Calculated properties

orthorhombic Ba₃SbI₃ [Pmmm]
functional: r²SCAN+rVV10
heat of formation: -1.83 eV per atom

trigonal BaKCl₃ [P3m1]
functional: HSE
heat of formation: -2.45 eV per atom

trigonal Pb₂Li₇ [P3̄m1]
functional: r²SCAN
heat of formation: -0.38 eV per atom

tetragonal Bi₂SrLi [P4/nmm]
functional: r²SCAN
heat of formation: -0.66 eV per atom

rhombohedral Au₃NaS₂ [R3̄m]
functional: r²SCAN
heat of formation: -0.43 eV per atom

orthorhombic YP₂O₆F [Cmcm]
functional: r²SCAN
heat of formation: -2.91 eV per atom

Al4SiC4 [P63mc]
functional: r²SCAN
heat of formation: -0.19 eV per atom

rhombohedral SnBeAc₂O₆ [R3̄]
functional: r²SCAN
heat of formation: -2.88 eV per atom